{"formula": "cubic Y₃ScAl₄", "sg": "Im3̄m, no. 229", "xc": "r2SCAN meta-GGA", "volume [Å³ per atom]": 22.4}